Ga3Al2N4P [Imm2] / HSE06 hybrid DFT / longitudinal speed of sound in a polycrystal: 7.981 km/s / transverse speed of sound in a polycrystal: 4.577 km/s / elastic Debye temperature: 652.2 K
PdNbTi2 [Fm-3m] / DFT (PBEsol) / bulk modulus: 163 GPa
ordered ScW0.5Mo0.5 [P4mm] / r2SCAN meta-GGA / volume: 19.6 Å³/atom
NbTiSi4 [Amm2] / r2SCAN meta-GGA / formation energy: -0.48 eV/atom